Calculated properties

[r2SCAN] CsYbP2O7 (P21/c, no. 14): number of electrons in occupied 5p states per Cs atom = 5.9, VBM-referenced center of mass of the occupied Cs 5p partial DOS = -6.33 eV, number of electrons in occupied 5d states per Yb atom = 1.2, VBM-referenced center of mass of the occupied Yb 5d partial DOS = -3.83 eV, number of electrons in occupied 4f states per Yb atom = 13, VBM-referenced center of mass of the occupied Yb 4f partial DOS = -1.23 eV
[r2SCAN] SrRuIrSi2 (I-4m2, no. 119): number of electrons in occupied 4d states per Ru atom = 7.7, occupied Ru 4d band centre relative to E_F = -2.48 eV, number of electrons in occupied 5d states per Ir atom = 8.2, occupied Ir 5d band centre relative to E_F = -3.33 eV, number of electrons in occupied 3p states per Si atom = 2.9, occupied Si 3p band centre relative to E_F = -3.59 eV
[r2SCAN] Hf2Pt9Ag (P4/mmm, no. 123): number of electrons in occupied 5d states per Hf atom = 2.9, occupied Hf 5d band centre relative to E_F = -3.83 eV, number of electrons in occupied 5d states per Pt atom = 9.0, occupied Pt 5d band centre relative to E_F = -3.40 eV, number of electrons in occupied 4d states per Ag atom = 9.8, occupied Ag 4d band centre relative to E_F = -4.26 eV
[r2SCAN] GdCoSi3 (I4mm, no. 107): number of electrons in occupied 3p states per Si atom = 2.7, occupied Si 3p band centre relative to E_F = -4.18 eV
[r2SCAN+U] BaFe2Nb4O14 (P-1, no. 2): number of electrons in occupied 2p states per O atom = 4.9, VBM-referenced center of mass of the occupied O 2p partial DOS = -2.17 eV
[r2SCAN+rVV10] C12H8Br2N4Ni (P-1, no. 2): number of electrons in occupied 1s states per H atom = 0.7, VBM-referenced center of mass of the occupied H 1s partial DOS = -6.67 eV, number of electrons in occupied 4p states per Br atom = 5.6, VBM-referenced center of mass of the occupied Br 4p partial DOS = -1.88 eV
[r2SCAN+rVV10] Tl3Fe2Se4 (C2/m): number of electrons in occupied 6s states per Tl atom = 1.9, VBM-referenced center of mass of the occupied Tl 6s partial DOS = -4.70 eV, number of electrons in occupied 6p states per Tl atom = 1.0, number of electrons in occupied 3d states per Fe atom = 6.4, VBM-referenced center of mass of the occupied Fe 3d partial DOS = -3.51 eV, number of electrons in occupied 4p states per Se atom = 4.6
[r2SCAN+U+rVV10] Rb3PbCr2Br9 (Cm, no. 8): number of electrons in occupied 4p states per Rb atom = 6.0, VBM-referenced center of mass of the occupied Rb 4p partial DOS = -11.05 eV, number of electrons in occupied 6s states per Pb atom = 1.9, VBM-referenced center of mass of the occupied Pb 6s partial DOS = -7.68 eV, number of electrons in occupied 6p states per Pb atom = 1.5, number of electrons in occupied 3d states per Cr atom = 4.6